Simulation summary

Within r2SCAN+U, trigonal BaLaPuO6 (P-31c) is found to have a mean Ba Bader volume of 26.7 Å^3, a mean La Bader volume of 20.5 Å^3, a mean Pu Bader volume of 13.2 Å^3 and a mean O Bader volume of 17.4 Å^3. monoclinic Pt(NH3)4Cl2·4NH3 (P21/c) was studied in r2SCAN+rVV10, where its mean Pt Bader volume equals 26.6 Å^3, its mean N Bader volume equals 17.1 Å^3, its mean H Bader volume equals 3.6 Å^3 and its mean Cl Bader volume equals 32.7 Å^3. Within DFT (r2SCAN), hexagonal Ba2Ag3In6 (P-62m) is found to have a mean Ba Bader volume of 28.8 Å^3, a mean Ag Bader volume of 26.9 Å^3 and a mean In Bader volume of 27.9 Å^3. Within DFT (r2SCAN), V6FeRu5 (Immm) is found to have a mean V Bader volume of 9.5 Å^3, a mean Fe Bader volume of 12.9 Å^3 and a mean Ru Bader volume of 17.8 Å^3. Within DFT (r2SCAN), monoclinic NiPtGa6 (C2/m) is found to have a mean Ni Bader volume of 13.7 Å^3, a mean Pt Bader volume of 22.6 Å^3 and a mean Ga Bader volume of 16.6 Å^3. Within r2SCAN+U, monoclinic Cu2CoB2O6 (P21/c) is found to have a mean Cu Bader volume of 9.8 Å^3, a mean Co Bader volume of 9.5 Å^3, a mean B Bader volume of 1.5 Å^3 and a mean O Bader volume of 12.9 Å^3. triclinic C10H18BF3NO3PS (P-1) was studied in r2SCAN+rVV10, where its mean S Bader volume equals 4.8 Å^3 and its mean F Bader volume equals 15.3 Å^3. Within r2SCAN+rVV10, triclinic C2H6AuO2PS2 (P-1) is found to have a mean Au Bader volume of 27.2 Å^3, a mean H Bader volume of 6.3 Å^3, a mean C Bader volume of 9.2 Å^3, a mean P Bader volume of 6.4 Å^3, a mean O Bader volume of 14.3 Å^3 and a mean S Bader volume of 29.1 Å^3. Within r2SCAN+rVV10, monoclinic RbTlMgCl4 (P21/m) is found to have a mean Rb Bader volume of 28.9 Å^3, a mean Tl Bader volume of 30.7 Å^3, a mean Mg Bader volume of 5.8 Å^3 and a mean Cl Bader volume of 35.3 Å^3. Within DFT (r2SCAN), tetragonal Er2Cu2In (P4/mbm) is found to have a mean Er Bader volume of 16.6 Å^3, a mean Cu Bader volume of 20.1 Å^3 and a mean In Bader volume of 27.8 Å^3. rhombohedral Ce4UO8S2 (R-3m) was studied in r2SCAN+rVV10, where its mean Ce Bader volume equals 16.2 Å^3, its mean U Bader volume equals 14.7 Å^3, its mean O Bader volume equals 12.7 Å^3 and its mean S Bader volume equals 29.8 Å^3. Pd14AgZn (Amm2) was studied in DFT (r2SCAN), where its mean Pd Bader volume equals 15.3 Å^3, its mean Ag Bader volume equals 14.9 Å^3 and its mean Zn Bader volume equals 11.4 Å^3. monoclinic Mn2Pd2PtAu2 (C2/m) was studied in DFT (r2SCAN), where its mean Mn Bader volume equals 10.8 Å^3, its mean Pd Bader volume equals 16.3 Å^3, its mean Pt Bader volume equals 19.3 Å^3 and its mean Au Bader volume equals 18.0 Å^3. Within r2SCAN+rVV10, trigonal Gd2TeS2 (P-3m1) is found to have a mean Gd Bader volume of 17.6 Å^3, a mean Te Bader volume of 42.5 Å^3 and a mean S Bader volume of 28.3 Å^3. Within r2SCAN+rVV10, monoclinic C8H5F (P21) is found to have a mean C Bader volume of 11.8 Å^3, a mean H Bader volume of 6.4 Å^3 and a mean F Bader volume of 16.4 Å^3. MnNi6Ge (P4/mmm) was studied in DFT (r2SCAN), where its mean Mn Bader volume equals 10.0 Å^3, its mean Ni Bader volume equals 11.1 Å^3 and its mean Ge Bader volume equals 12.5 Å^3. Within r2SCAN+rVV10, PdBr3 (C2/c) is found to have a mean Pd Bader volume of 15.2 Å^3 and a mean Br Bader volume of 29.6 Å^3. VFeCoSn (F-43m) was studied in DFT (r2SCAN), where its mean V Bader volume equals 10.6 Å^3, its mean Fe Bader volume equals 13.2 Å^3, its mean Co Bader volume equals 13.2 Å^3 and its mean Sn Bader volume equals 17.0 Å^3. tetragonal LaYSb (I4/mmm) was studied in r2SCAN+rVV10, where its mean La Bader volume equals 28.2 Å^3, its mean Y Bader volume equals 22.7 Å^3 and its mean Sb Bader volume equals 42.6 Å^3. Within DFT (r2SCAN), monoclinic KLi3Np2S6 (C2/m) is found to have a mean K Bader volume of 21.6 Å^3, a mean Li Bader volume of 4.2 Å^3, a mean Np Bader volume of 19.3 Å^3 and a mean S Bader volume of 35.3 Å^3. Ni2B (C2/m) was studied in DFT (r2SCAN), where its mean Ni Bader volume equals 10.2 Å^3 and its mean B Bader volume equals 6.3 Å^3. Within DFT (r2SCAN), trigonal Ca2PdGa6 (P-3m1) is found to have a mean Ca Bader volume of 13.9 Å^3, a mean Pd Bader volume of 22.9 Å^3 and a mean Ga Bader volume of 20.0 Å^3. hexagonal PdSn (P63/mmc) was studied in DFT (r2SCAN), where its mean Pd Bader volume equals 19.7 Å^3 and its mean Sn Bader volume equals 20.5 Å^3. Within DFT (r2SCAN), cubic Co4RhIr (F-43m) is found to have a mean Co Bader volume of 9.9 Å^3, a mean Rh Bader volume of 15.1 Å^3 and a mean Ir Bader volume of 17.5 Å^3. Within r2SCAN+rVV10, LiMgIn2Br5 (Cmc21) is found to have a mean Li Bader volume of 3.8 Å^3, a mean Mg Bader volume of 6.1 Å^3, a mean In Bader volume of 29.6 Å^3 and a mean Br Bader volume of 37.8 Å^3. Within r2SCAN+rVV10, Tl3Nd2TbTe6 (C2/m) is found to have a mean Tl Bader volume of 32.1 Å^3, a mean Nd Bader volume of 21.5 Å^3, a mean Tb Bader volume of 18.6 Å^3 and a mean Te Bader volume of 44.3 Å^3. Within DFT (r2SCAN), tetragonal Nb2RuPd (P4/mmm) is found to have a mean Nb Bader volume of 13.9 Å^3, a mean Ru Bader volume of 18.1 Å^3 and a mean Pd Bader volume of 17.6 Å^3. Within r2SCAN+rVV10, trigonal KSrAsCl6 (P312) is found to have a mean K Bader volume of 21.9 Å^3, a mean Sr Bader volume of 19.0 Å^3, a mean As Bader volume of 14.0 Å^3 and a mean Cl Bader volume of 35.2 Å^3. triclinic RbK2TiBr6 (P1) was studied in r2SCAN+U+rVV10, where its mean Rb Bader volume equals 28.0 Å^3, its mean K Bader volume equals 22.7 Å^3, its mean Ti Bader volume equals 10.5 Å^3 and its mean Br Bader volume equals 42.9 Å^3. tetragonal LaMg4Pd2 (P42/mnm) was studied in DFT (r2SCAN), where its mean La Bader volume equals 25.2 Å^3, its mean Mg Bader volume equals 8.2 Å^3 and its mean Pd Bader volume equals 45.7 Å^3. Fe4Te3Se (P1) was studied in r2SCAN+rVV10, where its mean Fe Bader volume equals 13.5 Å^3, its mean Te Bader volume equals 35.6 Å^3 and its mean Se Bader volume equals 30.8 Å^3. Within r2SCAN+rVV10, hexagonal Ca6RhSb2 (P-62m) is found to have a mean Ca Bader volume of 16.5 Å^3, a mean Rh Bader volume of 55.7 Å^3 and a mean Sb Bader volume of 53.3 Å^3.